Calculated properties

Crystal  Case  Theory  Remark  Infrared intensity (per cell, field normal to the surface) [km/mol]
α-cristobalite SiO2(101) slab bearing 4.9 single silanols (≡Si-OH) per square nanometer of surface  band of the symmetric Mo-Cl stretch of Cl bonded to Mo (one mode per cell) at the reacting site after the step O-H* + MoCl5 → O-MoCl4* + HCl, lateral cell size 1.6 nm²  rev-vdW-DF2  not checked against measurements; the product may have lower forms; less sure, as it couples to atoms that were held  15